Ir (Fm-3m), random distribution of Ru on the Ir sublattice, 25.0 per 100 lattice sites by PBEsol → DOS at EF 0.90 states/(eV atom)
freestanding HfO₂ membrane with (101) faces and 8 cation layers, derived from the polar oIII polymorph (Pca2_1), polar axis c, with 1 × (O replaced by N on the positive face and H⁺ added on the negative face) per 36 Å² cell by r2SCAN+rVV10 (remark: not checked against measurements; the bare film is only metastable) → reaction energy per pair of surface charges added to the bare film, consuming NH₃ and releasing H₂O (negative = favorable) -0.063 eV
subsurface interstitial N under the ferromagnetic Ni(111) surface, 2.1 N atoms/nm², most stable site up to 2.15 Å deep by rev-vdW-DF2 → wavenumber ν̃ of the lowest of three localised nitrogen vibrations in a static lattice 541 cm-1, second lowest of the three N normal-mode frequencies in a rigid host 550 cm-1, ν_max(N) (highest of 3 modes, fixed host) 553 cm-1
vacuum-separated ZrO₂ (001) slab containing 4 cation planes and constructed from the tetragonal structure (space group P42/nmc), indexed on a 3.6 × 3.6 × 5.2 Å cell, with 2 H2O taken up on each face per 26 Å² cell by r2SCAN+rVV10 (remark: not checked against measurements; it may have no barrier to the lower form; only metastable) → deviation of the cation interplanar spacing d_1,2 from its bulk value (planes indexed from the surface, averaged over the two film surfaces) 0.3 %, deviation of the cation interplanar spacing d_2,3 from its bulk value (planes indexed from the surface, averaged over the two film surfaces) 0.1 %
substitutional Mo on Al sites at the RuAl(110)/O-terminated α-quartz SiO₂(0001) coincidence interface, substituting on the most compressed Al site, one solute atom per 1.26 nm², matched at 10:6 surface cells, rotated by 0°, SiO2 strained by 1.1% and -1% by r2SCAN (remark: not checked against measurements; an idealized interface, with no sites tried inside the SiO2; the partner has distorted; may not be fully relaxed; the host has moments that may be an artifact; the interface was relaxed in a higher electronic state) → bulk-to-segregation-site energy difference for the solute, substitutional in bulk RuAl as reference (negative = exothermic segregation) 1.03 eV
Sn-substituted Pca2₁ Hf₀.₅Zr₀.₅O₂, 6.25% of cation sites, (111) film at 0% biaxial strain, one quasi-random Hf15Zr15Sn2O64 cell, uniform polarization reversal through the tetragonal structure by r2SCAN+rVV10 → average anion displacement relative to the cations 0.561 Å, mean effective charge of an anion over its switching displacement -1.95 e
(101) surface of α-cristobalite SiO₂ with 4.9 Q³ silanols/nm², band of the Si-O stretch of OH bonded to Si (mixed with the motion of the slab's own bonds; bend of OH bonded to Si; the higher in wavenumber of 2 such; 3 modes per cell) at the reacting site before the step O-SiMe3* + [AlMe2(OiPr)]2 → O-Al2Me3(OiPr)2* + SiMe4 (earlier: SiMe3(NMe2) binds at O-H and loses NMe2 as HNMe2), 1.6 nm² cell by PBEsol (remark: such values missed their lab check in r2SCAN+rVV10) → harmonic freq. (intensity-weighted avg.) 944 cm-1
the aqueous conversion of [Ce(H2PO4)3(H2O)6] (tricapped trigonal prismatic, doublet, ligand bound by 3 phosphoryl O, protonated at phosphoryl O ×6) to [Ce(H2PO4)3(H2O)5] (square antiprismatic, doublet, ligand bound by 3 phosphoryl O, protonated at phosphoryl O ×6), balanced by liquid water; ligand, in any protonation state: phosphate by LC-ωPBE-D3(BJ)/SMD//B3LYP-D4 with no outer waters (remark: not checked against measurements) → standard Gibbs energy change at 25 °C 7.3 kJ mol⁻¹
the aqueous cleavage of the Ge-O bond of GeF3-OSi(OH)3 (a cluster model of a silicate of Ge) by acid hydrolysis with H3O⁺, 3 further explicit waters, etchant at 1 mol/L, associative path by LC-ωPBE-D3(BJ)/SMD//B3LYP-D4 (remark: this method missed its lab check) → effective activation Gibbs energy at 25 °C (maximum rise above the lowest preceding minimum, reactants included) 38.0 kJ mol⁻¹, log10(k_Eyring/s⁻¹) per bond at 25 °C with 1 mol/L etchant 6.1
a-SrTiO₃, reaction Ti-O + NH3 → Ti-NH2 + H-O of one molecule with one Ti-O bond, at one 1.83 Å bond picked as typical, with the attacked Ti bonded to 5 O, and the leaving O to 2 Ti and 2 Sr at angles of 90°, 94° and 129° to the bond, with the molecule beside it, before it reacts by r2SCAN+rVV10 (remark: a learned potential made the glass; other bonds change too) → d(Ti–O) between the attacked and leaving atoms 1.89 Å, Ti···N separation of the attacked centre and the guest molecule's N 3.20 Å, distance between the N of the molecule and the transferred H 1.02 Å, interatomic distance between the departing O and the migrating H 4.07 Å
rhombohedral BaTiO₃ (R3m), Si-on-O substitution by r2SCAN (remark: this charge state isn't settled) → Q_Bader(Si), q = -2 -0.82 e
diffusion of the pair of substitutional Ni and a vacancy on Cu sites along the (112)[1-10] symmetric tilt grain boundary in θ-CuAl2 by RPBE (remark: not checked against measurements) → ΔE_seg (reference: same defect in bulk CuAl₂, negative = segregation favored) -0.90 eV